Calculated properties

r2SCAN meta-GGA predicts that a P(N) center (site 3 of 6) in monoclinic CN6Nb6W (space group Cm) (1/12 substitution) has a lattice parameter a of 18.18 Å, a unit cell dimension b of 2.979 Å, a c of 5.928 Å, an average distance from the dopant site to its 6 nearest neighbors of 2.346 Å and a relative change in volume per atom of 3.408 %. DFT-LDA predicts that orthorhombic In2Ni6SbSn3 (space group Pmm2) has an atomic volume of 16.3 Å3/atom. DFT-LDA gives the (100) face of tetragonal BCoLaN (space group P4/nmm) (12.9 Å thick) a mean density of states in a window of roughly ±0.2 eV centred on EF of 0.306 states/eV per atom. HISS gives the (11-20) face of rhombohedral InSSc2 (space group R-3m) (7.1 Å thick) a calculated band gap Eg of 0.00 eV. r2SCAN+D3(BJ)-ATM predicts that Ga2Ge2O7 (space group P21/c) has a formation energy of -1.91 eV atom⁻¹. r2SCAN+rVV10 predicts that the (100) face of tetragonal Co2Hf2In (space group P4/mbm) (3.5 Å thick) has a mean density of states in a window of roughly ±0.2 eV centred on EF of 0.805 states/eV per atom. optB88-vdW gives the (100) face of tetragonal InPd2SiSr (space group P4/nmm) (8.7 Å thick) an E_surf of 0.98 J/m². WC predicts that Sr2MnAsO6 (space group I4/m) has a maximum local spin moment of 3.441 μ_B. HSE06+D3 gives rhombohedral Hf3Se8Ti (space group R-3m) an atomic volume of 25.5 Å3/atom. MS0 gives Ga substituting for Au in Mg2YAu2 (space group I4/mmm) (1 in 10) a mean density of states in a window of roughly ±0.4 eV centred on EF of 0.485 states/eV per atom. DFT (PBEsol) gives monoclinic Ca2GePd2 (space group C2/c) an atomic volume of 20.7 Å3/atom. r2SCAN meta-GGA predicts that tetragonal CoGa2Mn (space group I4/mmm) (remark: doubtful: it relaxed to a cell whose proportions differ from the given one's by over 8%) has a mean density of states in a window of roughly ±0.4 eV centred on EF of 0.389 states/eV per atom and a maximum local spin moment of 3.568 μ_B. r2SCAN+D3(BJ)-ATM gives a neutral As vacancy (site 1 of 2) in Al2AsSb (space group P3m1) (32-atom cell) (remark: doubtful: the moment doesn't fit the electron count, so bands are partly filled on this k-mesh) a total spin magnetic moment of the cell of 0.778 μ_B and a maximum local spin moment of 0.081 μ_B. SCAN predicts that orthorhombic CsKS (space group Pnma) has a median optical transition energy of 6.457 eV. rVV10 gives a N(S) center (site 6 of 8) in trigonal S8Sn3Ti (space group P3m1) (1/24 substitution) a calculated energy of the lowest unoccupied state relative to the highest occupied state of 0.197 eV. DFT (PBEsol) predicts that tetragonal Fe2MnPt (space group I4/mmm) (remark: not the ground state) has a lattice parameter a of 3.584 Å and a c of 7.947 Å. MACE-MPA-0 (machine-learned potential) gives tetragonal Ag3Cu7 (space group P4mm) a Hill-averaged shear modulus GH of 32.67 GPa, an aggregate Young's modulus Y (VRH) of 89.20 GPa, a C11 of 156.0 GPa, a C12 of 69.98 GPa, a C13 of 105.3 GPa and a C33 of 119.6 GPa. PET-MAD-S 1.6 (machine-learned potential) gives the (001) face of orthorhombic Au3LaSr (space group Cmcm) (6.9 Å thick) an E_surf of 0.90 J/m². HSE06 hybrid DFT predicts that a H(i)[0] center in orthorhombic Al12FeMn (space group Amm2) (relative to the pure elements, supercell of 28 atoms) (remark: doubtful: it includes the strain energy of another functional's geometry) has a defect formation energy of 0.39 eV. DFT (PBEsol) predicts that an In(Zn) center (site 4 of 4) in trigonal Mg4S5Se3Zn4 (space group P3m1) (1/12 substitution) (remark: doubtful) has a ΔE_sub of 1.54 eV. HISS predicts that the (101) face of tetragonal In5NiPd4 (space group P4/mmm) (12.6 Å thick) has a mean density of states in a window of roughly ±0.2 eV centred on EF of 0.297 states/eV per atom. DFT (PBEsol) predicts that the (110) face of cubic LaPt (space group Fm-3m) (12.6 Å thick) has an E_vac − EF of 3.29 eV. HSE06 hybrid DFT predicts that the (11-20) surface of Rh2Co3Ni (space group P3m1) (3.9 Å film) has a total magnetic moment per atom of 1.61 μ_B/atom. HSE06 hybrid DFT predicts that Y5PdIn4 (space group P4/mmm) has a mean density of states in a window of roughly ±0.2 eV centred on EF of 0.426 states/eV per atom.